Computed values

Formula & Space group & Theory & Remark & Result & measured \\
\hline
Br3CsMn & P6_3/mmc & SevenNet-l3i5 (machine-learned potential) & not the ground state & G_Hill 4.14 GPa; aggregate Young's modulus Y (VRH) 11.16 GPa; C11 20.56 GPa; C12 8.50 GPa; C13 5.10 GPa; C33 32.39 GPa & C33 = 39.3 GPa (single crystal, 298 K, ultrasonic phase comparison) \\
Co2FePt & P4/mmm & PET-OMat-S (machine-learned potential) & - & G_Hill 91.39 GPa; aggregate Young's modulus Y (VRH) 225.9 GPa; C11 224.8 GPa; C12 122.9 GPa; C13 100.8 GPa; C33 194.1 GPa & - \\
BaBr2MgS2Sr & Cmcm & PET-MAD-S 1.6 (machine-learned potential) & - & G_Hill 18.11 GPa; aggregate Young's modulus Y (VRH) 47.21 GPa; ω_max(Γ) of the simulation cell 383.4 cm^-1; mixing enthalpy with respect to I4/mmm Ba2MgS2Br2 and I4/mmm Sr2MgS2Br2 4.977 meV/atom; Hill-averaged Poisson ratio 0.304; aggregate compressional wave velocity VP 4.020 km/s & - \\
LaNi2GeN & Cmcm & PET-OMat-S (machine-learned potential) & - & G_Hill 67.23 GPa; aggregate Young's modulus Y (VRH) 173.9 GPa; Hill-averaged Poisson ratio 0.293; aggregate compressional wave velocity VP 5.458 km/s; polycrystalline shear wave velocity 2.953 km/s; elastic Debye temperature θD 399.9 K & - \\
ClCsF6 & R-3m & DFT-PBEsol & - & G_Hill 3.36 GPa; aggregate Young's modulus Y (VRH) 9.11 GPa; C11 18.97 GPa; C12 7.45 GPa; C13 7.05 GPa & - \\
Zn2AlGa3Se8 & R-3m & GAM & - & G_Hill 21.33 GPa; aggregate Young's modulus Y (VRH) 56.16 GPa; ω_max(Γ) of the simulation cell 279.2 cm^-1; mixing enthalpy with respect to Fd-3m ZnGa2Se4 and Fd-3m ZnAl2Se4 1.97 meV/atom; Hill-averaged Poisson ratio 0.317; aggregate compressional wave velocity VP 3.977 km/s & - \\
ordered Cd0.6Zn0.4Te0.6Se0.4 & Cm & Stillinger-Weber (force field) & - & G_Hill 24.35 GPa; aggregate Young's modulus Y (VRH) 63.29 GPa; ω_max(Γ) of the simulation cell 306.2 cm^-1; mixing enthalpy with respect to Cm Cd3Zn2Se5 and Cm Cd3Zn2Te5 28.44 meV/atom; Hill-averaged Poisson ratio 0.300; aggregate compressional wave velocity VP 3.847 km/s & - \\
Cd2ZnS2Se & Cmc21 & Stillinger-Weber (force field) & - & G_Hill 37.62 GPa; aggregate Young's modulus Y (VRH) 94.78 GPa; Hill-averaged Poisson ratio 0.260; aggregate compressional wave velocity VP 4.825 km/s; polycrystalline shear wave velocity 2.749 km/s; elastic Debye temperature θD 315.0 K & - \\
C4NbSiTa2 & P3m1 & PET-MAD-S 1.6 (machine-learned potential) & - & G_Hill 94.43 GPa; aggregate Young's modulus Y (VRH) 246.5 GPa; C11 336.6 GPa; C12 131.5 GPa; C13 142.9 GPa; C33 395.8 GPa & - \\
Fe3Al2Si & P63/mmc & MACE-MPA-0 (machine-learned potential) & - & G_Hill 69.47 GPa; aggregate Young's modulus Y (VRH) 183.4 GPa; C11 284.6 GPa; C12 134.6 GPa; C13 95.66 GPa; C33 306.2 GPa & - \\
Al4Ga3B3P8As2 & Cm & MACE-MPA-0 (machine-learned potential) & - & G_Hill 40.11 GPa; aggregate Young's modulus Y (VRH) 104.2 GPa; ω_max(Γ) of the simulation cell 495.9 cm^-1; mixing enthalpy with respect to R3m Al2Ga3P4As and R3m Al2B3P4As 60.80 meV/atom; Hill-averaged Poisson ratio 0.298; Vickers hardness (empirical model) 6.056 GPa & - \\
Fe5Pd4Pt & P4/mmm & PET-OMat-S (machine-learned potential) & - & G_Hill 77.61 GPa; aggregate Young's modulus Y (VRH) 198.3 GPa; C11 277.9 GPa; C12 34.92 GPa; C13 119.0 GPa; C33 243.2 GPa & - \\
CuCdBi & F-43m & MACE-MPA-0 (machine-learned potential) & - & G_Hill 17.41 GPa; aggregate Young's modulus Y (VRH) 47.21 GPa; C11 85.37 GPa; C12 39.26 GPa; C44 14.40 GPa; Hill-averaged Poisson ratio 0.356 & - \\
O8Sr2Zr3 & C2/m & MACE-MPA-0+D3(BJ) (machine-learned potential) & - & G_Hill 36.64 GPa; aggregate Young's modulus Y (VRH) 98.22 GPa; Hill-averaged Poisson ratio 0.340; aggregate compressional wave velocity VP 5.658 km/s; polycrystalline shear wave velocity 2.784 km/s; elastic Debye temperature θD 372.6 K & - \\
CdGeP2 chalcopyrite & - & PET-MAD-S 1.6+D3(BJ) (machine-learned potential) & - & G_Hill 34.77 GPa; aggregate Young's modulus Y (VRH) 89.92 GPa; C11 107.7 GPa; C12 57.81 GPa; C13 57.98 GPa; C33 91.49 GPa & - \\
PbSiGe6 & I-4 & PET-OMat-S (machine-learned potential) & - & G_Hill 34.39 GPa; aggregate Young's modulus Y (VRH) 84.66 GPa; ω_max(Γ) of the simulation cell 337.3 cm^-1; Hill-averaged Poisson ratio 0.231; aggregate compressional wave velocity VP 4.239 km/s; polycrystalline shear wave velocity 2.507 km/s & - \\
Pd7In3 & C2/m & MACE-MPA-0 (machine-learned potential) & - & G_Hill 42.84 GPa; aggregate Young's modulus Y (VRH) 115.2 GPa; Hill-averaged Poisson ratio 0.345; aggregate compressional wave velocity VP 4.109 km/s; polycrystalline shear wave velocity 2.000 km/s; elastic Debye temperature θD 260.7 K & - \\
ordered CdS0.4Se0.2Te0.4 & Cm & Stillinger-Weber (force field) & - & G_Hill 27.49 GPa; aggregate Young's modulus Y (VRH) 69.81 GPa; Hill-averaged Poisson ratio 0.270; aggregate compressional wave velocity VP 3.967 km/s; polycrystalline shear wave velocity 2.228 km/s; elastic Debye temperature θD 240.8 K & - \\
BiIn2NiPd & P3m1 & MACE-MPA-0 (machine-learned potential) & - & G_Hill 24.45 GPa; aggregate Young's modulus Y (VRH) 66.16 GPa; C11 110.5 GPa; C12 63.92 GPa; C13 58.22 GPa; C33 96.08 GPa & - \\
Zr2Ni2InSb & I-42d & PET-OMat-S (machine-learned potential) & - & G_Hill 68.33 GPa; aggregate Young's modulus Y (VRH) 169.3 GPa; C11 219.5 GPa; C12 53.83 GPa; C13 52.61 GPa; C33 214.4 GPa & - \\
Bi2SbScSe6 & Cm & PET-MAD-S 1.6+D3(BJ) (machine-learned potential) & - & G_Hill 21.95 GPa; aggregate Young's modulus Y (VRH) 54.52 GPa; Hill-averaged Poisson ratio 0.242 & - \\
Co4FeMn5 & P4/mmm & MEAM (force field) & - & G_Hill 37.93 GPa; aggregate Young's modulus Y (VRH) 106.0 GPa; C11 180.9 GPa; C12 173.4 GPa; C13 160.3 GPa; C33 203.6 GPa & - \\
ordered CdSi0.5Ge0.5O3 & R3 & MACE-MPA-0 (machine-learned potential) & - & G_Hill 54.60 GPa; aggregate Young's modulus Y (VRH) 146.3 GPa; ω_max(Γ) of the simulation cell 698.8 cm^-1; mixing enthalpy with respect to R-3 CdSiO3 and R-3 CdGeO3 6.184 meV/atom; Hill-averaged Poisson ratio 0.340; aggregate compressional wave velocity VP 6.016 km/s & - \\
Ti3In3Al2 & P-62m & PET-OMat-S (machine-learned potential) & - & G_Hill 49.78 GPa; aggregate Young's modulus Y (VRH) 124.8 GPa; C11 131.8 GPa; C12 54.31 GPa; C13 61.51 GPa; C33 145.2 GPa & - \\